Simulation summary

formula & space group & method & result \\
\hline
S3SeW2 & Pm, No. 6 & r2SCAN+rVV10 & field gradient Vzz (Se) -7.34 ×10²¹ V/m²; field gradient's asymmetry (Se) 0.18 \\
rubidium sodium thallium iodide (Rb2NaTl3I6) & C2/m, No. 12 & r2SCAN+rVV10 & field gradient Vzz (Rb) -0.46 ×10²¹ V/m²; field gradient's asymmetry (Rb) 0.78; quadrupole coupling size (Rb) 1.49 MHz; highest NQR line (Rb) 0.814 MHz; field gradient Vzz (Na) 0.23 ×10²¹ V/m²; field gradient's asymmetry (Na) 0.48 \\
Zr3Ir2Au3 intermetallic & P-62m, No. 189 & r2SCAN & field gradient Vzz (Zr) 8.72 ×10²¹ V/m²; field gradient's asymmetry (Zr) 0.24; quadrupole coupling size (Zr) 37.1 MHz; highest NQR line (Zr) 11.0 MHz \\
cesium lead protactinium telluride (Cs3Pb2PaTe6) & C2/m, No. 12 & r2SCAN+rVV10 & field gradient Vzz (Pb) -3.98 ×10²¹ V/m²; field gradient's asymmetry (Pb) 0.37; field gradient Vzz (Pa) 6.68 ×10²¹ V/m²; field gradient's asymmetry (Pa) 0.33 \\
YNi3Al2 & P6/mmm & r2SCAN & field gradient Vzz (Al) -2.37 ×10²¹ V/m²; field gradient's asymmetry (Al) 0.00; quadrupole coupling size (Al) 8.41 MHz; highest NQR line (Al) 2.52 MHz \\
BaLa5Bi6 intermetallic & C2/m, No. 12 & r2SCAN+rVV10 & field gradient Vzz (Ba) 0.32 ×10²¹ V/m²; field gradient's asymmetry (Ba) 0.39; quadrupole coupling size (Ba) 1.80 MHz; highest NQR line (Ba) 0.922 MHz \\
BiCsGeO4 & P2_1/m, No. 11 & r2SCAN & field gradient Vzz (Cs) 7.10 ×10²¹ V/m²; field gradient's asymmetry (Cs) 0.33; quadrupole coupling size (Cs) 0.589 MHz; highest NQR line (Cs) 0.125 MHz; field gradient Vzz (Bi) -41.2 ×10²¹ V/m²; field gradient's asymmetry (Bi) 0.05 \\
SrUZrS6 & P-31c & r2SCAN+rVV10 & field gradient Vzz (Sr) 0.21 ×10²¹ V/m²; field gradient's asymmetry (Sr) 0.00; quadrupole coupling size (Sr) 1.55 MHz; highest NQR line (Sr) 0.258 MHz; field gradient Vzz (U) -5.58 ×10²¹ V/m²; field gradient's asymmetry (U) 0.00 \\
IrSi64 & P-43m & r2SCAN & field gradient Vzz (Ir) 0.00 ×10²¹ V/m² \\
Tl4USe5 & I4/m & r2SCAN+rVV10 & field gradient Vzz (Tl) -6.45 ×10²¹ V/m²; field gradient's asymmetry (Tl) 0.60 \\
KN3Si2 & Cmc2_1, No. 36 & r2SCAN & field gradient Vzz (K) -1.57 ×10²¹ V/m²; field gradient's asymmetry (K) 0.72; quadrupole coupling size (K) 2.29 MHz; highest NQR line (K) 1.24 MHz; field gradient Vzz (Si) -3.44 ×10²¹ V/m²; field gradient's asymmetry (Si) 0.13 \\
BaRh2Zn2 & I4/mmm & r2SCAN & field gradient Vzz (Ba) -9.42 ×10²¹ V/m²; field gradient's asymmetry (Ba) 0.00; quadrupole coupling size (Ba) 53.7 MHz; highest NQR line (Ba) 26.9 MHz; field gradient Vzz (Rh) 5.56 ×10²¹ V/m²; field gradient's asymmetry (Rh) 0.00 \\
strontium aluminum germanide (Sr2Al3Ge) & R-3m, No. 166 & r2SCAN & field gradient Vzz (Sr) -2.20 ×10²¹ V/m²; field gradient's asymmetry (Sr) 0.00; quadrupole coupling size (Sr) 16.2 MHz; highest NQR line (Sr) 2.71 MHz; field gradient Vzz (Al) 2.03 ×10²¹ V/m²; field gradient's asymmetry (Al) 0.63 \\
CdIn4SSb4 & R3m, No. 160 & r2SCAN+rVV10 & field gradient Vzz (Cd) -5.01 ×10²¹ V/m²; field gradient's asymmetry (Cd) 0.00; field gradient Vzz (S) 1.21 ×10²¹ V/m²; field gradient's asymmetry (S) 0.00; quadrupole coupling size (S) 2.03 MHz; highest NQR line (S) 1.01 MHz \\
AcInO8P2 & P-3, No. 147 & r2SCAN & field gradient Vzz (In) -7.08 ×10²¹ V/m²; field gradient's asymmetry (In) 0.00; quadrupole coupling size (In) 132 MHz; highest NQR line (In) 22.0 MHz; field gradient Vzz (Ac) -16.0 ×10²¹ V/m²; field gradient's asymmetry (Ac) 0.00 \\
Cs3KO8Te2 & P-3m1, No. 164 & r2SCAN & field gradient Vzz (K) -1.04 ×10²¹ V/m²; field gradient's asymmetry (K) 0.00; quadrupole coupling size (K) 1.52 MHz; highest NQR line (K) 0.758 MHz; field gradient Vzz (Te) -3.84 ×10²¹ V/m²; field gradient's asymmetry (Te) 0.00 \\